Formula & Symmetry & Case & Functional & Remark & Result & measured \\
\hline
ThSe2Cl2 & C2/m & -3% biaxial strain in the (001) plane & r2SCAN+D3(BJ) & - & maximum first-shell Cl–neighbour separation r$_{max}$ 2.804 Å; strain perpendicular to the (001) plane 2.280 % & - \\
sphalerite-type CdSe & - & biaxially strained by +1.5% in the (111) plane & DFT (r2SCAN) & - & lattice parameter a 6.173 Å; calculated density 5.408 g cm⁻³; ⟨d$_{NN}$⟩ 2.664 Å; d$_{min}$(Cd–first shell) 2.664 Å; maximum first-shell Cd–neighbour separation r$_{max}$ 2.676 Å; strain perpendicular to the (111) plane -1.345 % & unstrained CdSe (cubic, F-43m): a = 6.05 Å (300 K); unstrained CdSe (zinc blende, F-43m): density 5.66 g/cm³ \\
CaAu2SiSTe3 & Cm & - & hybrid DFT (HSE06) & - & calculated energy gap 1.24 eV & - \\
V$_{5}$Al & #65 & 15 GPa & DFT (r2SCAN) & - & lowest zone-centre optic mode frequency (negative when imaginary) 162.5 cm⁻¹ & - \\
LaCo$_{2}$Ag & #123 & - & MACE-MPA-0 (machine-learned potential) & - & c$_{44}$ 50.09 GPa; polycrystalline Poisson's ratio ν (Hill average) 0.323; aggregate compressional wave velocity V$_{P}$ 4.147 km/s; transverse elastic wave velocity in the polycrystal 2.122 km/s; Debye temperature derived from elastic moduli 274.3 K & - \\
rhombohedral Al$_{4}$C$_{3}$ & #166 & +2.4% uniaxial strain parallel to [11-20] & DFT (PBEsol) & - & E(ε) − E(0) 5.488 meV atom⁻¹; uniaxial stress σ (positive in tension) 6.318 GPa & - \\
B33 NiTi & #63 & biaxially strained by -1.5% in the (001) plane & DFT (r2SCAN) & - & lowest zone-centre optic mode frequency (negative when imaginary) 159.2 cm⁻¹ & - \\
Sr$_{2}$HfSe$_{4}$ & #55 & - & DFT (PBEsol) & without LO-TO splitting & highest phonon wavenumber at q = 0 (without LO–TO splitting) 210 cm⁻¹ & - \\
ordered Sr$_{1.75}$Ca$_{0.25}$N & #160 & - & PET-MAD-S 1.6 (machine-learned potential) & - & formation energy per atom -0.72 eV/atom & - \\
K$_{2}$SnWO$_{6}$ & #225 & - & DFT (PBEsol) & - & formation energy per atom -2.06 eV/atom & - \\
Ga$_{3}$Al$_{5}$As$_{4}$P$_{4}$ & #160 & - & DFT (r2SCAN) & - & formation energy per atom -0.61 eV/atom & - \\
Ti3C2N & P-3m1 & +2.4% uniaxial strain along [1-100], other dimensions held & DFT (LDA) & - & DOS within ~0.2 eV of E$_{F}$ 0.246 states/eV per atom & - \\
Mg$_{6}$ZrTe$_{8}$ & #225 & - & PET-OMAD-S+D3(BJ) (machine-learned potential) & - & bulk modulus K 49 GPa & - \\
Pd$_{5}$AgSi & #123 & - & HISS & - & cell volume per atom 15.4 Å^3/atom & - \\
CdAlPSe & #160 & - & BEEF-vdW & - & formation energy per atom -0.56 eV/atom & - \\
Ta2MnFeRu4 & I4/mmm & - & DFT (r2SCAN) & - & total magnetic moment per atom 1.09 Bohr magnetons per atom & - \\